Task: estimate the revPBE result for tetragonal LMP [P-42$_1$m] (remark: not the ground state).
Answer: net moment 0.71 μB/atom

When unstrained YTaO4 (phase not stated) is measured, the density is 7.5 g/cm³ (Nb-activated phosphor).
Task: estimate the r2SCAN result for tetragonal yttrium orthotantalate [I-4m2] (biaxially strained by +1.6% in the (001) plane).
Answer: lattice constant a 4.058 Å, lattice constant c 10.89 Å, density 6.184 g/cm³, mean distance to the nearest neighbour 2.022 Å, shortest distance from Y to its first shell of neighbours 2.168 Å and longest distance from Y to its first shell of neighbours 2.168 Å